DFT results

| Formula | Symmetry | Functional | Volume [Å³ per atom] |
|---|---|---|---|
| Nb2S5 | Pbam | DFT-PBEsol | 25.9 |